{"compound": "Sr3TaGa2O9 (strontium tantalum gallium oxide)", "space_group": "#164", "method": "hybrid DFT (HSE06)", "D(E) averaged from about 0.4 eV below to about 0.4 eV above E_F [states/eV per atom]": 0.355}
{"compound": "WAs2", "space_group": "C2/m", "system": "Fe substituting for W, 1 in 12", "method": "HSE03", "D(E) averaged from about 0.4 eV below to about 0.4 eV above E_F [states/eV per atom]": 0.299}
{"compound": "YPd9In2 intermetallic", "space_group": "#123", "system": "Vac_Pd^{0} (site 2 of 4), 24-atom host supercell", "method": "hybrid DFT (HSE06)", "D(E) averaged from about 0.4 eV below to about 0.4 eV above E_F [states/eV per atom]": 0.365}
{"compound": "Ti3Co5 intermetallic", "space_group": "#65", "system": "W_Ti (10-fold site), 1 out of 12", "method": "DFT (PBEsol)", "D(E) averaged from about 0.4 eV below to about 0.4 eV above E_F [states/eV per atom]": 0.757, "total spin moment per cell [μB]": 0.000, "maximum site-projected spin moment [μB]": 0.000}
{"compound": "TaNbMoP3 (tantalum niobium molybdenum phosphide)", "space_group": "#8", "method": "DFT (r2SCAN)", "D(E) averaged from about 0.4 eV below to about 0.4 eV above E_F [states/eV per atom]": 0.376}
{"compound": "Sn3Ge5Si6", "space_group": "P1", "system": "Sb substituting for Sn (next to 1 Ge, 1 Si and 2 Sn), 1 in 6", "method": "DFT (PBEsol)", "D(E) averaged from about 0.4 eV below to about 0.4 eV above E_F [states/eV per atom]": 0.202}
{"compound": "RhPtGe", "space_group": "F-43m", "method": "DFT (r2SCAN)", "D(E) averaged from about 0.4 eV below to about 0.4 eV above E_F [states/eV per atom]": 0.338}
{"compound": "La4InCl5", "space_group": "C2/m", "system": "neutral La vacancy (next to 4 Cl and 2 In), 30-atom cell", "method": "hybrid DFT (HSE06)", "D(E) averaged from about 0.4 eV below to about 0.4 eV above E_F [states/eV per atom]": 0.305}
{"compound": "Ti2Se (titanium selenide)", "space_group": "#12", "method": "DFT (PBEsol)", "D(E) averaged from about 0.4 eV below to about 0.4 eV above E_F [states/eV per atom]": 0.941}
{"compound": "Zr4RhGa intermetallic", "space_group": "#97", "system": "Rh_Zr^{0}, 24-atom host supercell", "method": "DFT (r2SCAN)", "D(E) averaged from about 0.4 eV below to about 0.4 eV above E_F [states/eV per atom]": 0.974}
{"compound": "Nb2CN", "space_group": "#187", "system": "Vac_C^{0} (site 2 of 2), 48-atom host supercell", "method": "hybrid DFT (HSE06)", "D(E) averaged from about 0.4 eV below to about 0.4 eV above E_F [states/eV per atom]": 0.343}
{"compound": "Ti2InN", "space_group": "P63/mmc", "system": "B substituting for N, 1 in 8", "method": "r²SCAN+SOC", "D(E) averaged from about 0.4 eV below to about 0.4 eV above E_F [states/eV per atom]": 0.498}